## KI (space group Fm-3m), (001) surface, 14.0 Å film
LDA results
conduction band minimum below the vacuum level: 1.92 eV
measured: KI (Fm-3m): electron affinity 1.1 eV

## B₂NP (112̄0) (space group P3m1), film 5.8 angstroms in thickness
GGA-PBEsol results
conduction band minimum below the vacuum level: 4.49 eV

## rocksalt barium monosulfide (1 1 0) (space group Fm3̄m), film 11.2 angstroms in thickness
HSE results
conduction band minimum below the vacuum level: 1.78 eV
measured: BaS (cubic, Fm-3m): electron affinity 0.84 eV (800 K)

## zinc-blende CdTe (space group F-43m), (110) surface, 11.4 Å film
HSE results
conduction band minimum below the vacuum level: 3.50 eV
measured: CdTe (zinc blende, F-43m): electron affinity 4.3 eV